Computed values

## OsAl (space group Pm3̄m), self-supporting film (orientation (100), thickness 3.15 nm), conduction along [011] at 300 K, 21 layers of atoms, each face ending in aluminum
RPBE on rescaled r²SCAN geometries results
remark: not checked against measurements
ballistic conductance per width (Fermi level shifted by -0.2 eV): 52.1 G₀/nm
ballistic conductance per width (Fermi level shifted by -0.1 eV): 49.0 G₀/nm
ballistic conductance per width (Fermi level shifted by +0.1 eV): 42.4 G₀/nm
ballistic conductance per width (Fermi level shifted by +0.2 eV): 37.6 G₀/nm

## platinum dialuminide (space group Fm3̄m), self-supporting film (orientation (100), thickness 1.08 nm), conduction along [011] at 300 K, 7 layers of atoms, each face ending in aluminum
PBEsol + non-self-consistent spin-orbit coupling on rescaled r²SCAN geometries results
remark: not checked against measurements
ballistic conductance per width: 7.13 G₀/nm
ballistic conductance per cross-sectional area: 0.511 ×10¹⁵ S/m²
ratio to the bulk's ballistic conductance per area: 0.597
ratio to the bulk's conductivity (at the same constant relaxation time): 0.433

## cobalt (space group P6₃/mmc), self-supporting film (orientation (112̄0), thickness 1.1 nm), conduction along [0001] at 300 K, 9 atomic planes thick
RPBE on rescaled PBEsol geometries results
remark: not checked against measurements; a lower magnetic state may have been missed
ballistic conductance per width (Fermi level shifted by -0.2 eV): 14.5 G₀/nm
ballistic conductance per width (Fermi level shifted by -0.1 eV): 14.6 G₀/nm
ballistic conductance per width (Fermi level shifted by +0.1 eV): 15.5 G₀/nm
ballistic conductance per width (Fermi level shifted by +0.2 eV): 16.0 G₀/nm